* WO3 in Pna21: r2SCAN+U calculated VBM–CBM gap 2.31 eV; vs measured: WO3 (monoclinic): band gap 2.6 eV (approximate value)